Q: What does PBEsol on r²SCAN+rVV10 geometries give for perovskite CaTiO3 with 1 Ge for Ti in 8 formula units (stress-free, space group P-1, pseudocubic axes a ≤ b ≤ c) (remark: not checked against measurements)?
A: The mean Born effective charge of Ca along a is 2.43 e, the mean Born effective charge of Ca along b is 2.46 e, the mean Born effective charge of Ca along c is 2.46 e, the mean Born effective charge of Ti along a is 6.85 e, the mean Born effective charge of Ti along b is 6.83 e and the mean Born effective charge of Ti along c is 6.81 e.

Task: estimate the PBEsol on r²SCAN+rVV10 geometries result for Sn-substituted perovskite CaTiO3 (4 Sn on Ti sites per 8 formula units) (one quasi-random cell, stress-free, space group P1, pseudocubic axes a ≤ b ≤ c) (remark: not checked against measurements).
Answer: mean Born effective charge of Ca along a 2.40 e, mean Born effective charge of Ca along b 2.47 e, mean Born effective charge of Ca along c 2.46 e, mean Born effective charge of Ti along a 6.09 e, mean Born effective charge of Ti along b 5.80 e and mean Born effective charge of Ti along c 5.84 e

Q: What does PBEsol on r²SCAN+rVV10 geometries give for Hf-substituted perovskite CaTiO3 (1 Hf on Ti sites per 8 formula units) (stress-free, space group P1, pseudocubic axes a ≤ b ≤ c) (remark: not checked against measurements)?
A: The mean Born effective charge of Ca along a is 2.41 e, the mean Born effective charge of Ca along b is 2.46 e, the mean Born effective charge of Ca along c is 2.45 e, the mean Born effective charge of Ti along a is 6.71 e, the mean Born effective charge of Ti along b is 6.65 e and the mean Born effective charge of Ti along c is 6.56 e.

Q: What does PBEsol on r²SCAN+rVV10 geometries give for CaTiO3 crystallized in a perovskite lattice ((001) film at 0% biaxial strain, space group Pnma, pseudocubic axes a ≤ b) (remark: not checked against measurements)?
A: The mean Born effective charge of Ca along a is 2.42 e, the mean Born effective charge of Ca along b is 2.45 e, the mean Born effective charge of Ca along c is 2.45 e, the mean Born effective charge of Ti along a is 7.01 e, the mean Born effective charge of Ti along b is 6.98 e and the mean Born effective charge of Ti along c is 6.97 e.

Q: What does PBEsol on r²SCAN+rVV10 geometries give for layered perovskite Sr3Ti2O7 (Ruddlesden-Popper type) with Ca occupying 4 of the Sr sites in every 2 formula units (lowest arrangement found, stress-free, space group Cmc21, the ideal Ruddlesden-Popper cell's axes a ≤ b) (remark: not checked against measurements)?
A: The mean Born effective charge of Ca along a is 2.31 e, the mean Born effective charge of Ca along b is 2.31 e, the mean Born effective charge of Ca along c is 2.88 e, the mean Born effective charge of Sr along a is 2.58 e, the mean Born effective charge of Sr along b is 2.58 e and the mean Born effective charge of Sr along c is 2.18 e.

Task: estimate the PBEsol on r²SCAN+rVV10 geometries result for CaHfO3 crystallized in a perovskite lattice ((111) film at 0% biaxial strain, space group P21/c, pseudocubic axes a ≤ b ≤ c) (remark: not checked against measurements).
Answer: mean Born effective charge of Ca along a 2.37 e, mean Born effective charge of Ca along b 2.46 e, mean Born effective charge of Ca along c 2.46 e, mean Born effective charge of Hf along a 5.56 e, mean Born effective charge of Hf along b 5.62 e and mean Born effective charge of Hf along c 5.62 e

Task: estimate the PBEsol on r²SCAN+rVV10 geometries result for Sn-substituted perovskite CaTiO3 (5 Sn on Ti sites per 8 formula units) (one quasi-random cell, stress-free, space group P1, pseudocubic axes a ≤ b ≤ c) (remark: not checked against measurements).
Answer: mean Born effective charge of Ca along a 2.40 e, mean Born effective charge of Ca along b 2.47 e, mean Born effective charge of Ca along c 2.46 e, mean Born effective charge of Ti along a 6.06 e, mean Born effective charge of Ti along b 5.53 e and mean Born effective charge of Ti along c 5.88 e

Task: estimate the PBEsol on r²SCAN+rVV10 geometries result for RP-phase Ca3Ti2O7 ((001) film at 0% biaxial strain, space group Cmc21, the ideal Ruddlesden-Popper cell's axes a ≤ b) (remark: not checked against measurements).
Answer: mean Born effective charge of Ca along a 2.38 e, mean Born effective charge of Ca along b 2.38 e, mean Born effective charge of Ca along c 2.62 e, mean Born effective charge of Ti along a 6.76 e, mean Born effective charge of Ti along b 6.76 e and mean Born effective charge of Ti along c 5.78 e

Q: What does PBEsol on r²SCAN+rVV10 geometries give for CaTiO3 in the perovskite structure with 1 Sc and 1 F substituting for Ti and O, respectively, per 8 f.u. (lowest arrangement found, stress-free, space group P1, pseudocubic axes a ≤ b ≤ c) (remark: not checked against measurements)?
A: The mean Born effective charge of Ca along a is 2.39 e, the mean Born effective charge of Ca along b is 2.42 e, the mean Born effective charge of Ca along c is 2.50 e, the mean Born effective charge of Ti along a is 6.62 e, the mean Born effective charge of Ti along b is 6.62 e and the mean Born effective charge of Ti along c is 6.32 e.

Task: estimate the PBEsol on r²SCAN+rVV10 geometries result for rutile TiO2 with 1 Ca for Ti and 2 F for O in 8 formula units (lowest arrangement found, stress-free, space group P1, the ideal rutile cell's axes a ≤ b) (remark: not checked against measurements).
Answer: mean Born effective charge of Ca along a 2.64 e, mean Born effective charge of Ca along b 2.59 e, mean Born effective charge of Ca along c 2.90 e, mean Born effective charge of Ti along a 5.65 e, mean Born effective charge of Ti along b 5.49 e and mean Born effective charge of Ti along c 6.63 e

Q: What does PBEsol on r²SCAN+rVV10 geometries give for RP-phase Ca2ZrO4 (stress-free, space group Pbca, the ideal Ruddlesden-Popper cell's axes a ≤ b) (remark: not checked against measurements)?
A: The mean Born effective charge of Ca along a is 2.31 e, the mean Born effective charge of Ca along b is 2.31 e, the mean Born effective charge of Ca along c is 2.51 e, the mean Born effective charge of Zr along a is 5.69 e, the mean Born effective charge of Zr along b is 5.69 e and the mean Born effective charge of Zr along c is 4.88 e.

Q: What does PBEsol on r²SCAN+rVV10 geometries give for CaTiO3 perovskite (2 Ta_Ti + 1 Ca vacancy per 8 f.u.) (lowest arrangement found, stress-free, space group P1, pseudocubic axes a ≤ b ≤ c) (remark: not checked against measurements)?
A: The mean Born effective charge of Ca along a is 2.42 e, the mean Born effective charge of Ca along b is 2.42 e, the mean Born effective charge of Ca along c is 2.48 e, the mean Born effective charge of Ta along a is 7.60 e, the mean Born effective charge of Ta along b is 7.64 e and the mean Born effective charge of Ta along c is 7.81 e.

Q: What does PBEsol on r²SCAN+rVV10 geometries give for layered perovskite Sr2TiO4 (Ruddlesden-Popper type) with Ca occupying 4 of the Sr sites in every 4 formula units (lowest arrangement found, stress-free, space group P-421m, the ideal Ruddlesden-Popper cell's axes a ≤ b) (remark: not checked against measurements)?
A: The mean Born effective charge of Ca along a is 2.31 e, the mean Born effective charge of Ca along b is 2.31 e, the mean Born effective charge of Ca along c is 2.66 e, the mean Born effective charge of Sr along a is 2.39 e, the mean Born effective charge of Sr along b is 2.39 e and the mean Born effective charge of Sr along c is 2.71 e.

Task: estimate the PBEsol on r²SCAN+rVV10 geometries result for perovskite SrHfO3 with 6 Ca for Sr in 8 formula units (one quasi-random cell, stress-free, space group P21/m, pseudocubic axes a ≤ b ≤ c) (remark: not checked against measurements).
Answer: mean Born effective charge of Ca along a 2.39 e, mean Born effective charge of Ca along b 2.40 e, mean Born effective charge of Ca along c 2.54 e, mean Born effective charge of Sr along a 2.40 e, mean Born effective charge of Sr along b 2.62 e and mean Born effective charge of Sr along c 2.36 e

Q: What does PBEsol on r²SCAN+rVV10 geometries give for CaGeO3 crystallized in a perovskite lattice (stress-free, space group Pnma, pseudocubic axes a ≤ b ≤ c) (remark: not checked against measurements)?
A: The mean Born effective charge of Ca along a is 2.47 e, the mean Born effective charge of Ca along b is 2.51 e, the mean Born effective charge of Ca along c is 2.51 e, the mean Born effective charge of Ge along a is 4.35 e, the mean Born effective charge of Ge along b is 4.34 e and the mean Born effective charge of Ge along c is 4.34 e.

Q: What does PBEsol on r²SCAN+rVV10 geometries give for (Sc, Ta) co-doped CaTiO3 perovskite (1 Sc and 1 Ta on Ti sites per 8 f.u.) (lowest arrangement found, stress-free, space group P1, pseudocubic axes a ≤ b ≤ c) (remark: not checked against measurements)?
A: The mean Born effective charge of Ca along a is 2.41 e, the mean Born effective charge of Ca along b is 2.44 e, the mean Born effective charge of Ca along c is 2.48 e, the mean Born effective charge of Ti along a is 6.58 e, the mean Born effective charge of Ti along b is 6.50 e and the mean Born effective charge of Ti along c is 6.54 e.

Q: What does PBEsol on r²SCAN+rVV10 geometries give for perovskite CaTiO3 with 1 Ga for Ti and 1 F for O in 8 formula units (lowest arrangement found, stress-free, space group P1, pseudocubic axes a ≤ b ≤ c) (remark: not checked against measurements)?
A: The mean Born effective charge of Ca along a is 2.40 e, the mean Born effective charge of Ca along b is 2.43 e, the mean Born effective charge of Ca along c is 2.50 e, the mean Born effective charge of Ti along a is 6.69 e, the mean Born effective charge of Ti along b is 6.68 e and the mean Born effective charge of Ti along c is 6.42 e.